1. S at the Σ11 (113)[1-10] symmetric tilt grain boundary in bcc Mo, one solute atom per 0.99 nm²: r2SCAN (remark: only its sign was checked against measurements) Rice-Wang change in work of separation per solute atom, solute at its most stable site on either fracture surface (negative if embrittling) -2.05 eV, change in the Griffith work of interfacial separation due to the solute (most stable site on either fracture surface) -0.33 J/m^2
2. Fe substituting for Mo in free-standing monolayer 2H-MoTe2: HSE06 (remark: such sites, shapes and spins missed their lab check) d(Fe–Te) to the nearest neighbour at q = -2 2.58 Å, Bader charge of the Fe atom in charge state -2 0.55 e
3. Al (aluminium) in Fm-3m, cubic, isolated 0.69 nm thick (111) slab, 3 atomic layers, with 7.3 O atoms/nm² adsorbed in an ordered layer on the top face, 300 K, current along [1-21]: PBEsol on rescaled r2SCAN geometries (remark: not checked against measurements) G_ball/W (ΔE_F = -0.2 eV) 6.85 G₀/nm, G_ball/W (ΔE_F = -0.1 eV) 6.82 G₀/nm, G_ball/W (ΔE_F = +0.1 eV) 5.64 G₀/nm, G_ball/W (ΔE_F = +0.2 eV) 5.12 G₀/nm
4. gas-phase reaction ZnMe(CF3) → ZnMe + CF3: CCSD(T)//PBE0-D3(BJ) (remark: the same calculation in ωB97M-V missed its lab check) BDE at 298 K 322.5 kJ mol⁻¹
5. gas-phase dissociative ionization e⁻ + Sn(NMe2) → Sn⁺ + NMe2 + 2 e⁻: CCSD(T)//ωB97X-D3(BJ) (remark: not checked against measurements) thermodynamic threshold (T = 0 K) 9.71 eV
6. elemental silicon-I, pair made of a Ni interstitial and B at a substitutional site, net spin 1 μB at charge 0 and 0 μB at charge -1: HSE06 (remark: from an extrapolated curve; such barriers missed their lab check, and real ones can be far lower) height of the crossing point above the initial-state minimum in the configuration coordinate diagram, hole capture at q = -1 0.26 eV
7. Si3N4 (trisilicon tetranitride), Si recoil, β-Si3N4 structure, bonded to 4 N, 182-atom cell at 0 K, kicked about 3° off [11-20], 25° from pointing at a bonded neighbour, on a line that passes 0.7 Å from the N atom 1.6 Å ahead, one trajectory after a recoil of 39.1 eV: r2SCAN molecular dynamics number of surviving N vacancies 1, number of surviving Si vacancies 0.00, final count of defect atoms (interstitials + shifted atoms + antisites) 2, number of replacement atoms (excluding antisites) 1, final distance of the primary recoil atom from its original lattice site 0.9 Å
8. Cu (copper) in Fm-3m, cubic, Ru_Cu-H_i pair, 108-site supercell, 3.20 Å apart, sharing 3 host neighbours, H beside 6 Cu: RPBE on rescaled r2SCAN geometries (remark: not checked against measurements) binding energy of the complex (positive if association is favoured) -0.057 eV